Calculated properties

At the HSE06 level, Ca8Y (I4/mmm) (remark: doubtful: it includes the strain energy of another functional's geometry) shows a formation energy from the elements of 0.05 eV per atom.
According to rVV10, PtTa<sub>2</sub>Te<sub>3</sub>Se<sub>3</sub> (Cm) has a formation energy from the elements of -0.43 eV per atom.